Compound & Space group & System & Functional & Remark & Result \\
\hline
Yb₄Mg₄Fe₃H₂₂ & P4̄3m & p-type carriers & r²SCAN+SOC & The undoped crystal's own electrons and holes change the coefficient by 10 μV/K or more up to 10²¹ per cm³ at 300 K, up to 10²¹ at 600 K and up to 10²¹ at 900 K, and the second set's often at heavier doping and lower temperature too. Those values, of which some even have their sign reversed, hang on the gap, and on giving electrons and holes the same relaxation time. r2SCAN can close a real gap. HSE06 gives these bands a gap of 1.35 eV; The holes are so heavy that they may hop rather than move in bands, which the calculation assumes & Seebeck coefficient (1e+18 cm⁻³ doping, 900 K) -104 uV/K; Seebeck coefficient (1e+19 cm⁻³ doping, 900 K) -104 uV/K; Seebeck coefficient (1e+20 cm⁻³ doping, 900 K) -104 uV/K; Seebeck coefficient (1e+21 cm⁻³ doping, 900 K) -110 uV/K \\
K₂S₃ (potassium trisulfide) & Cmc2₁ & p-type carriers & HSE06+SOC & - & Seebeck coefficient (1e+18 cm⁻³ doping, 300 K) 696 uV/K; Seebeck coefficient (1e+19 cm⁻³ doping, 300 K) 498 uV/K; Seebeck coefficient (1e+20 cm⁻³ doping, 300 K) 300 uV/K; Seebeck coefficient (1e+21 cm⁻³ doping, 300 K) 111 uV/K \\
MgAl₂O₄ (magnesium aluminum oxide) & P3m1 & at 600 K & r²SCAN & - & median free path of the heat carriers 38 nm; median velocity of the phonons responsible for heat conduction 5.9 km s⁻¹; τ_median of heat-conducting phonons 5.4 ps \\
Fe₂AsP₃ & Pm & - & r²SCAN & signs depend on the cell's orientation & SHG coefficient d11 92.6 pm/V; SHG coefficient d31 28.0 pm/V; SHG coefficient d13 25.7 pm/V; SHG coefficient d12 15.0 pm/V; SHG coefficient d33 10.5 pm/V; SHG coefficient d32 6.07 pm/V \\
TmCuAl & P6̄2m & - & r²SCAN & - & ħΩ_p 4.3 eV; r.m.s. band velocity at the Fermi level 0.47 ×10⁶ m/s; D(EF) including both spins 0.57 per eV per atom; λ 0.39; electron-phonon coupling parameter for transport 0.42; phonon energy at 50% of the integrated transport EPC strength λtr 12 meV \\
LiSr₂CoN₂ & P4₂/mnm & at 600 K & r²SCAN & - & lattice contribution to the thermal conductivity along a within one grain of size 100 nm 3.8 W/(m K); b-axis lattice thermal conductivity of a single 100 nm grain 3.8 W/(m K); c-axis κph within one 100 nm crystallite 2.4 W/(m K) \\
MgHg₂S₃ & Cmc2₁ & - & r²SCAN+rVV10 & - & vibrational Helmholtz free energy at 50 K 32 meV atom⁻¹; vibrational Helmholtz free energy at 100 K 25 meV atom⁻¹; vibrational Helmholtz free energy at 200 K 1 meV atom⁻¹; vibrational Helmholtz free energy at 298 K -34 meV atom⁻¹; vibrational Helmholtz free energy at 600 K -181 meV atom⁻¹; vibrational Helmholtz free energy at 1000 K -436 meV atom⁻¹ \\
MgMnGe & P4/nmm & - & r²SCAN & - & axial thermal expansivity (1/a)(da/dT) at 300 K 16.6 ppm/K; coefficient of linear thermal expansion (CLTE) parallel to b at 300 K 16.6 ppm/K; coefficient of thermal expansion (CTE) in the c direction at 300 K 16.2 ppm/K \\
K₂Pb(OH)₆ (potassium hexahydroxoplumbate(IV)) & R3̄ & p-type carriers & r²SCAN+SOC & - & Seebeck coefficient (1e+18 cm⁻³ doping, 300 K) 783 uV/K; Seebeck coefficient (1e+19 cm⁻³ doping, 300 K) 584 uV/K; Seebeck coefficient (1e+20 cm⁻³ doping, 300 K) 386 uV/K; Seebeck coefficient (1e+21 cm⁻³ doping, 300 K) 193 uV/K \\
Ba₂H₃I & P3̄m1 & at 300 K & r²SCAN & - & frequency at 50% cumulative lattice thermal conductivity for 100 nm grains 53 cm^-1; frequency at 90% cumulative lattice thermal conductivity for 100 nm grains 88 cm^-1 \\
Ba₂PbO₃ & P1̄ & - & r²SCAN & - & average on-site force constant of Ba 98 N/m; average on-site force constant of Pb 215 N/m; average on-site force constant of O 101 N/m \\
Al₂(HPO₃)₃ (aluminum phosphite) & P6₃/m & - & r²SCAN & - & mean vibrational wavenumber of the Al sublattice 418 cm^-1; mean vibrational wavenumber of the H sublattice 1471 cm^-1; mean vibrational wavenumber of the P sublattice 610 cm^-1; mean vibrational wavenumber of the O sublattice 533 cm^-1 \\
BaSr4O5 & C2/m & holes & HSE06+SOC & - & Seebeck coefficient (1e+18 cm⁻³ doping, 600 K) 813 uV/K; Seebeck coefficient (1e+19 cm⁻³ doping, 600 K) 615 uV/K; Seebeck coefficient (1e+20 cm⁻³ doping, 600 K) 418 uV/K; Seebeck coefficient (1e+21 cm⁻³ doping, 600 K) 226 uV/K \\
Mg2CdTeSe2 & Cmc21 & - & r²SCAN+rVV10 & - & enthalpy of formation -1.1 eV per atom \\
Zn2GaCr3Se8 & R-3m & - & r²SCAN & - & root-mean-square displacement of Zn along one axis at 0 K 0.046 Å; root-mean-square displacement of Ga along one axis at 0 K 0.046 Å; root-mean-square displacement of Cr along one axis at 0 K 0.042 Å; root-mean-square displacement of Se along one axis at 0 K 0.040 Å \\
LaAlTe₂ & Pm & - & r²SCAN+SOC & The undoped crystal's own electrons and holes change the coefficient by 10 μV/K or more up to 10¹⁸ per cm³ at 600 K and up to 10¹⁹ at 900 K, and the second set's often at heavier doping and lower temperature too. Those values hang on the gap, and on giving electrons and holes the same relaxation time. r2SCAN usually makes a gap too narrow. HSE06 gives these bands a gap of 0.56 eV & zero-doping Seebeck coefficient at 300 K in the third most conductive principal direction 159 uV/K; zero-doping Seebeck coefficient at 600 K in the third most conductive principal direction 24 uV/K; zero-doping Seebeck coefficient at 900 K in the third most conductive principal direction -1 uV/K \\